DFT results

[GGA-PBEsol] H at the fcc Ag Σ5 (210)[001] symmetric tilt GB, 1 solute atom per 0.75 nm² (remark: the same calculation in r2SCAN missed its lab check): segregation energy at the most stable site, relative to an interstitial site in bulk Ag (negative = favorable segregation) = -0.10 eV